{"formula": "KNa3Si4", "sg": "Cc", "xc": "r²SCAN", "formation energy [eV/atom]": -0.07}
{"formula": "orthorhombic AcNbO₄", "sg": "Cmc2₁", "xc": "r²SCAN", "formation energy [eV/atom]": -3.41}
{"formula": "triclinic Ni₇Ti₂O₁₁", "sg": "P-1", "xc": "r2SCAN+U", "formation energy [eV/atom]": -1.81}
{"formula": "rhombohedral CsTmS₂", "sg": "R-3m", "xc": "r2SCAN+rVV10", "formation energy [eV/atom]": -2.17}
{"formula": "orthorhombic Cs₂Pt₃As₄", "sg": "Fmmm", "xc": "r²SCAN", "formation energy [eV/atom]": -0.45}
{"formula": "KCu3O4", "sg": "P4/mmm", "xc": "HSE", "formation energy [eV/atom]": -0.82}
{"formula": "monoclinic Sc₂MnAu₃", "sg": "C2/m", "xc": "r²SCAN", "formation energy [eV/atom]": -0.70}
{"formula": "orthorhombic magnesium silicide", "sg": "Cmc2₁", "xc": "GGA-PBE", "formation energy [eV/atom]": -0.05, "expt.": "Mg2Si (cubic, Fm-3m): formation enthalpy -63.59 kJ/mol"}
{"formula": "tetragonal Ba₂CrZn₂As₂O₂", "sg": "I4/mmm", "xc": "r²SCAN", "formation energy [eV/atom]": -1.58}
{"formula": "orthorhombic Cs₂CdHfS₄", "sg": "Fddd", "xc": "GGA-PBE", "formation energy [eV/atom]": -1.28}
{"formula": "cubic antiperovskite Ca₃BiN", "xc": "HSE", "formation energy [eV/atom]": -1.08}
{"formula": "orthorhombic lithium iron arsenate", "sg": "Imma", "xc": "r2SCAN+U", "formation energy [eV/atom]": -1.78}
{"formula": "orthorhombic strontium metasilicate", "sg": "P2₁2₁2₁", "xc": "r²SCAN", "formation energy [eV/atom]": -3.23, "expt.": "SrSiO3 (C2/c): formation enthalpy -1601 kJ/mol (298 K)"}
{"formula": "tetragonal RbAu₂As", "sg": "I4₁/amd", "xc": "HSEsol", "formation energy [eV/atom]": -0.31}
{"formula": "tetragonal Nb₂Co₄GaGe", "sg": "P4/mmm", "xc": "r²SCAN", "formation energy [eV/atom]": -0.30}
{"formula": "tetragonal Cs₂BiInBr₆", "sg": "I4/m", "xc": "r²SCAN", "formation energy [eV/atom]": -1.36}